ilmenite-type ZnGeO3 (space group R-3), Nb substituting for Ge, 12.5% Nb
functional: r²SCAN+D3(BJ)
net spin moment of the cell: 0.926 μB
largest spin moment on one atom: 0.489 μB